Compound; Symmetry; Method; Remark; Total magnetic moment per atom [Bohr magnetons per atom]
Co2NbMoS6; P-3m1; r²SCAN+rVV10; the magnetic order is undecided; 0.00
Ba₂Ir₂S₅; P3, no. 143; r2SCAN; -; 0.01
In₂VAsSe₆; P2₁/m, no. 11; r²SCAN+rVV10; the magnetic order is undecided; 0.18
Zn2BeO3; P42/mnm; r2SCAN; -; 0.00
KGe₂N₃; Cmc2₁, no. 36; r2SCAN; -; 0.00
FeNi2Bi; C2/m; r²SCAN+rVV10; -; 1.07
MgPt₃O₆; Cmmm, no. 65; r2SCAN; -; 0.00
Ti3CrN; Pm-3m; r2SCAN; -; 0.56
NiAs₂S₄; Pbam, no. 55; r²SCAN+rVV10; -; 0.00
Ca₂MnVO₄; P2/m, no. 10; r²SCAN+U; -; 0.00
Nb₃Tc; Fm3̄m, no. 225; r2SCAN; -; 0.00
Cs₄MnW₄Tc₃O₁₈F₆; P1, no. 1; r²SCAN+U; the magnetic order is undecided; 0.28